{"formula": "Pt4NiPd5Cu2", "sg": "I4/mmm", "xc": "PBEsol", "mixing enthalpy with respect to P4/mmm Pt2Pd3Cu and P4/mmm Pt2Ni3Cu [meV/atom]": -9.606, "Poisson's ratio (Voigt–Reuss–Hill average)": 0.348, "speed of sound (longitudinal, polycrystalline) [km s⁻¹]": 4.670, "speed of sound (shear waves, polycrystal) [km s⁻¹]": 2.253, "Debye temperature ΘD from the average sound velocity [K]": 313.8}